Simulation summary

formula	method	minimum interfacial distance [Å]	interface dipole barrier [eV]
hafnium(101̄1) [P6₃/mmc] deposited on InGaO₃(101̄0) [P6₃/mmc]	r2SCAN+rVV10	1.90	-0.367